With PBEsol, we obtain for 4H-SiC (+2% uniaxial strain along [11-20]) an average lateral strain of -0.315 %.
With PBE, we obtain for Zn2SSe (R3m) (+0.75% uniaxial strain along [1-100]) an average lateral strain of -0.211 %.
Calculations on rhombohedral RbLuSe2 (R-3m) (-3% uniaxial strain along [0001]) with PBE yield an average lateral strain of 0.730 %.
With PBE, we obtain for tetragonal HfZrO4 (P-4m2) (+1.6% uniaxial strain along [001]) an average lateral strain of -0.147 %.
Calculations on Ta3NbC2N2 (P3m1) (-1% uniaxial strain along [0001]) with PBE yield an average lateral strain of 0.451 %.
Calculations on rhombohedral Ga2Al3P2As3 (R3m) (+1% uniaxial strain along [1-100]) with PBEsol yield an average lateral strain of -0.245 %.
With PBEsol, we obtain for tetragonal Sr3Ru2O7 (I4/mmm) (-3.6% uniaxial strain along [001]) an average lateral strain of 1.090 %.
Calculations on trigonal Sr3ZrTiRuO9 (P3m1) (-2.4% uniaxial strain along [0001]) with PBEsol yield an average lateral strain of 0.744 %.
Calculations on trigonal MgZnO2 (P3m1) (+1% uniaxial strain along [0001]) with PBEsol yield an average lateral strain of -0.313 %.
With PBEsol, we obtain for rhombohedral Co3Ge2Se2 (R-3m) (+1.2% uniaxial strain along [0001]) an average lateral strain of -0.323 %.
With r2SCAN, we obtain for Ba3BPO7 (P63mc) (-0.75% uniaxial strain along [0001]) an average lateral strain of 0.169 %.
Calculations on MgHg3Zn2S6 (P3m1) (-1.5% uniaxial strain along [0001]) with PBE yield an average lateral strain of 0.479 %.
Calculations on trigonal WMoN2 (P3m1) (+1.5% uniaxial strain along [0001]) with PBEsol yield an average lateral strain of -0.603 %.
With rVV10, we obtain for WMoS2Te2 (P-6m2) (-1.5% uniaxial strain along [1-100]) an average lateral strain of 0.316 %.
With PBE, we obtain for rhombohedral InAlTe2 (R-3m) (-1.2% uniaxial strain along [11-20]) an average lateral strain of 0.436 %.
Calculations on TiSi6C7 (R3m) (-1.5% uniaxial strain along [0001]) with PBEsol yield an average lateral strain of 0.211 %.
With PBE, we obtain for rhombohedral Fe3TeO6 (R3) (-0.75% uniaxial strain along [0001]) an average lateral strain of 0.280 %.
With PBE, we obtain for cristobalite-like BAsO4 (+1% uniaxial strain along [110]) an average lateral strain of -0.187 %.
With PBEsol, we obtain for trigonal HfTiTa2Nb2C6 (P3m1) (+1.2% uniaxial strain along [0001]) an average lateral strain of -0.290 %.
Calculations on WMo2 (P-3m1) (+1.5% uniaxial strain along [0001]) with PBEsol yield an average lateral strain of -0.452 %.
Calculations on CuPt-type Ga2AsSb (-1.5% uniaxial strain along [0001]) with r2SCAN yield an average lateral strain of 0.296 %.
With PBEsol, we obtain for trigonal YLuO3 (P3m1) (+2.4% uniaxial strain along [0001]) an average lateral strain of -0.565 %.
Calculations on transjordanite (Ni2P) (-2.4% uniaxial strain along [0001]) with PBE yield an average lateral strain of 0.881 %.
With PBEsol, we obtain for trigonal BaK2S2 (P-3m1) (+1% uniaxial strain along [11-20]) an average lateral strain of -0.344 %.
Calculations on trigonal TiCr3Al2C2 (P3m1) (+1.2% uniaxial strain along [11-20]) with PBEsol yield an average lateral strain of -0.255 %.
With r2SCAN, we obtain for hexagonal Ti4CoAlN2 (P-6m2) (+1.5% uniaxial strain along [0001]) an average lateral strain of -0.326 %.
Calculations on rhombohedral Si2CGe (R3m) (+1.5% uniaxial strain along [11-20]) with PBE yield an average lateral strain of -0.266 %.
Calculations on hexagonal Mg2Cu (P6222) (+2% uniaxial strain along [1-100]) with r2SCAN yield an average lateral strain of -0.531 %.
With PBE, we obtain for tetragonal Fe2Co3Pt3 (P-4m2) (+2.4% uniaxial strain along [001]) an average lateral strain of -0.833 %.
Calculations on rhombohedral IrCo3Si4 (R3) (-1% uniaxial strain along [0001]) with PBE yield an average lateral strain of 0.304 %.
Calculations on hexagonal Ti6GaBSb (P-6) (+1% uniaxial strain along [0001]) with PBE yield an average lateral strain of -0.262 %.
Calculations on ilmenite-type MnGeO3 (R-3) (+2% uniaxial strain along [0001]) with PBEsol yield an average lateral strain of -0.485 %.